hexagonal HfPo (P63/mmc); N12; E_f: -0.02 eV per atom
tetragonal Ru4PdGa5 (P4/mmm); DFT-PBEsol; E_f: -0.39 eV per atom
rhombohedral CdSc4Ir2 (R-3m); MS2 (remark: doubtful: it includes the strain energy of another functional's geometry); E_f: -0.63 eV per atom
Ba4RhAu (C2/m); hybrid DFT (HSE06); E_f: -0.41 eV per atom
CdSn3Se4 (R-3m), R3m order with 12% unlike pairs; DFT-PBEsol; E_f: -0.45 eV per atom
HfAlGa2 (P4/mmm); MACE-MPA-0 (machine-learned potential); E_f: -0.37 eV per atom
tetragonal PdIn2Br4Cl2 (I4/mmm); DFT-PBEsol; E_f: -0.61 eV per atom
hexagonal MnCoGe (P-62m); MS-PBEl (remark: doubtful: it includes the strain energy of another functional's geometry); E_f: -0.30 eV per atom
monoclinic WHfTe4 (Cm); r2SCAN-L (remark: doubtful: it includes the strain energy of another functional's geometry); E_f: -0.34 eV per atom
cubic La2NiCu (Fm-3m); SevenNet-0 (machine-learned potential); E_f: -0.21 eV per atom
rhombohedral KClF6 (R-3m); PET-MAD-S 1.6 (machine-learned potential); E_f: -1.27 eV per atom
full-Heusler TiFe2Ge (Fm-3m); RPA@r2SCAN; E_f: -0.43 eV per atom
rhombohedral HgPbSTe (R3m); WC; E_f: -0.13 eV per atom
tetragonal HfFePtSi2 (I-4m2); PET-OMat-S (machine-learned potential); E_f: -0.70 eV per atom
rhombohedral Pb4SSe2Te (R3m); PET-MAD-S 1.6 (machine-learned potential); E_f: -0.64 eV per atom
monoclinic PdPtIn3 (P2/m); DFT-PBEsol; E_f: -0.49 eV per atom
orthorhombic Fe2Co5 (Immm); MACE-MPA-0 (machine-learned potential); E_f: 0.03 eV per atom
orthorhombic Cu2SnS2Te (Imm2); rVV10 (remark: doubtful: it includes the strain energy of another functional's geometry); E_f: -0.29 eV per atom
Ti2SSeTe2 (R3m); r2SCAN+D3(BJ); E_f: -1.03 eV per atom
Ti3MoRu2 (P-3m1); MACE-MPA-0 (machine-learned potential); E_f: -0.54 eV per atom
orthorhombic Ta3Nb2Ni (Cmmm); MACE-MPA-0 (machine-learned potential); E_f: -0.04 eV per atom
monoclinic CsCdAlP2 (C2/m); hybrid DFT (HSE06); E_f: -0.45 eV per atom
triclinic Ta2Mo8AlNi (P-1); hybrid DFT (HSE06); E_f: 0.00 eV per atom
V6RuPd (Pm-3); MACE-MPA-0 (machine-learned potential); E_f: -0.22 eV per atom
monoclinic Ag3AuIn5Sn3 (Cm); SevenNet-0 (machine-learned potential); E_f: -0.09 eV per atom
tetragonal WMn4 (I4/m); DFT-PBEsol; E_f: 0.12 eV per atom
monoclinic BaSrSi4 (P2/m); WC (remark: doubtful: it includes the strain energy of another functional's geometry); E_f: -0.42 eV per atom
trigonal Ba3CoV2O9 (P-3m1); DFT-PBEsol; E_f: -2.57 eV per atom
VPtGa (P63/mmc); DFT (r2SCAN) (remark: not the ground state; doubtful); E_f: -0.51 eV per atom
monoclinic C22F14 (perfluoropentacene) (C2/m); PET-MAD-S 1.6+D3(BJ) (machine-learned potential); E_f: -0.62 eV per atom
tetragonal Nb2Ga (I4/mmm); OFR2 (remark: doubtful: it includes the strain energy of another functional's geometry); E_f: -0.22 eV per atom
rhombohedral InSc3N4 (R3m); PET-OMAD-S (machine-learned potential); E_f: -1.30 eV per atom